With DD-PBE0 on HSE06 geometries, we obtain for indium-site ruthenium (RuIn) in c-In2O3 (charge +1, spin 1, on the In site with 6 O at a mean 2.18 Å, about Ci symmetry, nucleus: In with 6 O at 2.11 to 2.22 Å, 3.83 Å from the atom with the most spin, mean of 2 alike) a quadrupolar coupling constant CQ of ¹¹⁵In of -141 MHz and an integrated spin magnetization in the atom's Voronoi volume of 0.003 electrons.
With DD-PBE0 on HSE06 geometries, we obtain for a defect pair of zinc-site lithium and gallium-site tin (LiZn–SnGa) in monoclinic ZnGaInO4 [P2/m] (Ga and Zn ordered in rows, charge +1, spin 1/2, about C1 symmetry, nucleus: In with 6 O at 2.15 to 2.24 Å, 4.61 Å from the atom with the most spin) a quadrupolar coupling constant CQ of ¹¹⁵In of 200 MHz and an integrated spin magnetization in the atom's Voronoi volume of 0.000 electrons.
With PBEsol on HSE06 geometries, we obtain for a defect pair of gallium-site indium and an oxygen monovacancy (InGa–VO) in beta-Ga2O3 [C2/m] (charge +1, spin 1/2, on the Ga site with 4 O at a mean 1.84 Å and the O site with 3 Ga at a mean 1.91 Å, about Cs symmetry, nucleus: In with 3 O at 2.05 to 2.07 Å, part of the defect and with the most spin) (remark: this charge is never the stable one) a quadrupolar coupling constant CQ of ¹¹⁵In of 98.7 MHz and an integrated spin magnetization in the atom's Voronoi volume of 0.359 electrons.